First-principles data

1. (1 1 0)-oriented Cu3Au-type InMg3 surface: r2SCAN work function 3.76 eV
2. (2 1 2)-oriented tetragonal Ru2TiSc surface in P4/mmm: PBEsol work function 3.81 eV
3. hexagonal tantalum carbide (TaC) in P63/mmc, (10-10) slab: r2SCAN work function 3.72 eV; vs lab value: TaC (Fm-3m): work function 3.7 eV (approximate, in vacuum)
4. (11-21)-oriented C40 niobium disilicide surface in P6222: r2SCAN work function 4.32 eV; vs lab value: NbSi2 (P6222): work function 4.2 eV
5. (3 3 1)-oriented cubic CuNiSc2 surface in Fm-3m, spin-paired calculation: r²SCAN+rVV10 work function 3.47 eV
6. (1 0 1)-oriented tetragonal AlNiSi surface in P4/nmm, spin-paired calculation: r2SCAN work function 4.73 eV
7. (10-11)-oriented rhombohedral PdBa4As2 surface in R-3m: r²SCAN+rVV10 work function 2.31 eV
8. Y2InN in Cmcm, (150) surface: r2SCAN work function 3.06 eV
9. (1 0 -1)-oriented monoclinic AgNa2Sb2 surface in C2/m: r²SCAN+rVV10 work function 3.64 eV
10. orthorhombic vanadium disilicide (VSi2) in F222, (1 0 2) slab: r2SCAN work function 4.81 eV; vs lab value: VSi2 (P6222): work function 3.2 eV (298 K)
11. (2 1 1)-oriented monoclinic WScB4 surface in P2/m: r2SCAN work function 4.50 eV
12. ZnSi2Te in R3m, (11-20) surface: r²SCAN+rVV10 work function 4.76 eV